Simulation summary

hydroxylated bixbyite In2O3(111), with 3.4 bridging OH per nm², band of the skeletal bend at OH bonded to three In (mixed with the skeletal bend at In bonded to six O; one mode per cell) at the reacting site after the step O-H* + HfCl4 → O-HfCl3* + HCl, 1.8 nm² cell | PBEsol (remark: not checked against measurements; the product may have lower forms; less sure, as it couples to atoms that were held) | infrared band strength per cell for out-of-plane polarisation: 5.3 km/mol
gaseous Se(NH2), name: amidoselenium | binary-encounter-Bethe (BEB) theory on Hartree-Fock orbitals with an ωB97M-V threshold (remark: not checked against measurements; its ionization threshold is unsure) | electron-impact ionization rate constant (Maxwellian EEDF, T_e = 2 eV): 4.3e-16 m³/s | electron-impact ionization rate constant (Maxwellian EEDF, T_e = 3 eV): 2.7e-15 m³/s | electron-impact ionization rate constant (Maxwellian EEDF, T_e = 5 eV): 1.4e-14 m³/s | electron-impact ionization rate constant (Maxwellian EEDF, T_e = 10 eV): 5.9e-14 m³/s
CoH(PF3)2* → CoH(PF3)* + PF3* on Co(0001) | rev-vdW-DF2 (remark: this method missed its lab check; an earlier saddle may be higher; the saddle is mainly another motion than the bond's breaking) | barrier height from the adsorbed reactant to the transition state: 0.41 eV
the gas-phase reaction GeCl3(OEt) → GeHCl3 + MeCHO | ωB97M(2)//PBE0-D3(BJ) (remark: not checked against measurements) | reaction enthalpy at 298 K: 102.9 kJ mol⁻¹
amorphous multicomponent oxide with In, Ga and Zn cations in a mole ratio of 1:3:2, O atom (bonded to 2 Ga and 1 Zn; 3.20 Å from the defect) at an O vacancy holding one H (charge -1; as H on metal; the missing O was bonded to 1 In, 1 Ga and 1 Zn; nearest metals Zn at 1.8 Å, In at 2.3 Å, Ga at 2.8 Å, Zn at 3.2 Å and Ga at 3.5 Å) | LAK on r2SCAN geometries (remark: such values missed their lab check; a learned potential made the glass; metals trap two of the electrons, and in HSE06 such forms are almost never as stable as charge +1; includes a lasting rearrangement of the glass) | ¹⁷O QCC (C_Q): 5.11 MHz
defect complex of Ge_Ga and H near the interface of amorphous SiO2 on amorphous InGaZnO4, distance from interface 1 into the amorphous InGaZnO4: 2.5 Å | HSE06 (remark: one site in one model; shallow levels aren't counted) | stable charge state q for any E_F in the a-InGaZnO4 gap: 2 e
a-Ga-Zn-O (cation ratio Ga:Zn = 1:2), Zn atom (bonded to 4 O; 3.67 Å from the defect) at an O vacancy holding one H (charge +1; as H on metal; the missing O was bonded to 2 Ga and 1 Zn; nearest metals Ga at 1.7 Å, Zn at 2.9 Å, Ga at 3.0 Å, Zn at 3.4 Å and Zn at 3.4 Å) | r2SCAN (remark: not checked against measurements; a learned potential made the glass; without the cell's charged background, about 0.2 eV higher per unit of positive charge; with the core hole its sign may differ) | Zn 1s binding energy shift in the initial-state approximation, relative to the Zn mean in the pristine film: 0.02 eV | initial-state ΔBE(Zn 1s) vs. the same atom without the defect: -0.19 eV
formation of the NH2⁻ fragment ion from gas-phase Nb(NH2)4⁻ by neutral loss of Nb(NH2)3 | ωB97M-V//ωB97X-D3(BJ) (remark: not checked against measurements; a ground state's spin is unsure; the ion is at best metastable) | energy change on dissociation at 0 K: 2.97 eV
the reaction CH3CHCHC(CH3)O* → CH3CCHC(CH3)O* + H* on Al-terminated RuAl(100) | rev-vdW-DF2 (remark: this method missed its lab check) | barrier height from the adsorbed reactant to the transition state: 1.37 eV | transition-state energy referenced to the vapor-phase reactant: -1.34 eV
adatom of H on free-standing monolayer MoS2 (2H) under 2% biaxial compression | HSE06 (remark: not checked against measurements) | binding energy of the free neutral atom to the sheet (positive if bound): 0.59 eV
C (Fd-3m), Cl on C's site, charge -1, spin 1, about C2v symmetry | r2SCAN on HSE06 geometries | spin population summed over all C atoms: 1.65 electrons | spin population summed over all Cl atoms: 0.35 electrons
α-cristobalite SiO2(101) with 4.9 single silanols per nm², band of the O-H stretch of hydrogen-bonded OH bonded to Si (one mode per cell) at the reacting site after the step Hf-O-H* + ZrCl4 → Hf-O-ZrCl3* + HCl (earlier: HfCl4 binds at O-H and loses Cl as HCl, then H2O replaces the grafted group's Cl with OH, releasing HCl (three times)), 1.6 nm² cell | PBEsol (remark: not checked against measurements; the product may have lower forms) | infrared band strength per cell for out-of-plane polarisation: 180 km/mol
wurtzite AlN, Vac_Al defect, charge 0, spin 3/2, about C3v symmetry, nucleus: Al with 4 N at 1.89 to 1.91 Å, 5.94 Å from the atom with the most spin | r2SCAN on HSE06 geometries | ²⁷Al quadrupolar coupling constant: 2.70 MHz | Voronoi spin population of the atom: -0.002 electrons
HBr on a (2×1)-O overlayer at threefold hollows on Mo(110), θ_O = 1/2 ML, coverage 0.89 per nm², reacted: split into Br (on Mo) and H (on Mo), 1 Br-H bond opened | r2SCAN+rVV10 | shortest bond length between an Br atom of the adsorbate and an Mo atom of the surface: 2.64 Å | shortest bond length between an H atom of the adsorbate and an Mo atom of the surface: 1.85 Å
wurtzite AlN with 12.5% B on the cation sublattice, zero pressure, one Al42B6N48 SQS | r2SCAN+rVV10 | mean net Bader charge of Al: 2.50 e | mean net Bader charge of B: 2.18 e | mean net Bader charge of N: -2.46 e
β-phase Si3N4 (0001) surface with areal densities of 6.0 NH2/nm² and 6.0 NH/nm², band of the rock of NH2 bonded to two Si (one mode per cell) at the reacting site after the step N-H* + MoF6 → N-MoF5* + HF, 1.5 nm² per periodic cell | r2SCAN+rVV10 (remark: not checked against measurements; the product may have lower forms; less sure, as it couples to atoms that were held) | infrared band strength per cell for out-of-plane polarisation: 1.0 km/mol